Simulation summary

When Ir is calculated with LAK (remark: doubtful: the average over energy may be far from the value at the Fermi level itself, and can even change the other way), the density of states within about 0.4 eV of the Fermi energy is 0.789 states/eV per atom.
We ran DFT-LDA on a neutral B interstitial in ThNi2 in Fd-3m (24-atom cell) and found that its density of states within about 0.4 eV of the Fermi energy is 0.941 states/eV per atom.
We ran DFT (PBE) on a neutral V_Mo center in Hf2NbMoN4 in P-6m2, no. 187 (calculated in a cell of 32 atoms) and found that its density of states within about 0.4 eV of the Fermi energy is 0.395 states/eV per atom.
When Fe6Co5Ni in Pmmm, no. 47 is calculated with DFT (PBE), the density of states within about 0.4 eV of the Fermi energy is 0.836 states/eV per atom, the spin polarization P close to the Fermi level is -63.07 % and the maximum local spin moment is 2.812 μB.